With ωB97X-D3(BJ), we obtain for gaseous PdH(hfac)⁻ (doublet, anion of: (hexafluoroacetylacetonato)hydridopalladium) a Pd–H interatomic distance (central atom to ligand) of 1.594 Å, a shortest distance from the central palladium atom to a ligand oxygen atom of 2.216 Å, a maximum Pd–O distance (central atom to ligand) of 2.399 Å, a smallest H–Pd–O valence angle of 105 °, a maximum H–Pd–O valence angle of 174 ° and an O-Pd-O bond angle of 82 °.